DFT results

| Crystal | Symmetry | Case | Functional | Remark | d_min(Al-Sb) at the Sb core [Å] | Maximum Al–Sb bond length at the Sb core [Å] | Sb-Sb bond length at the Sb core [Å] |
|---|---|---|---|---|---|---|---|
| AlSb (aluminum antimonide) | F-43m | 90° Shockley partial, Burgers vector 1/6⟨112⟩, line along ⟨110⟩, glide plane (111), core structure: glide set, with the single-period reconstruction, dipole array with cores 21 Å apart | DFT-r2SCAN | not checked against measurements; the cell has little or no gap, so it may not be converged | 2.62 | 2.76 | 3.12 |